Computed values

- surface-hydroxylated m-HfO2(-111) (2.3 OH_t and 2.3 OH_br per nm²), surface Hf atom (bonded to 6 O, and to N of the adsorbate; 1.5 Å below the adsorbate-free surface's top heavy atom; one of 2 alike) beside intact adsorbed SiH2(NEt2)2, coverage = 0.57/nm2: HSE06 ΔSCF on r2SCAN+rVV10 geometries (remark: its lab check passed, but had no case like this; less sure for a transition metal in a compound) core-level Hf 4f7/2 binding-energy shift (relative to the substrate's own line) 0.03 eV